Computed values

a free-standing (001) film of 6 cation layers cut from polar orthorhombic (Pca21) Hf0.5Zr0.5O2, polar axis c, Hf and Zr in alternate planes, 1×2 cell, with 2 × (OH⁻ added on the positive face and H⁺ added on the negative face), doped with 1 La for Hf and 1 interstitial H per 53 Å² cell, dopants in the outermost cation layer at the polarization's positive face by r2SCAN on r2SCAN+rVV10 geometries (remark: not checked against measurements) => energy of solution of hexagonal La$_2$O$_3$ with uptake of H$_2$O and formation of monoclinic HfO$_2$ -1.872 eV per La
m-HfO$_2$ (001) slab in vacuum (P21/c, 6 cation layers), 2×1 cell, bare, doped with 2 La for Hf and 1 O vacancy per 53 Å² cell, dopants in the second cation layer by r2SCAN+rVV10 (remark: not checked against measurements) => E$_{sol}$ (from h-La$_2$O$_3$, releasing m-HfO$_2$) 0.575 eV per La, Δ(E$_{vac}$,near − E$_{vac}$,far) on doping (faces near to and far from the dopants) -1.09 eV